Calculated properties

Al8As3PSb4 (space group R-3m) by LAK (remark: doubtful: it includes the strain energy of another functional's geometry) => enthalpy of mixing ΔH_mix from the R-3m end members Al2AsSb and Al2PSb 3.604 meV/atom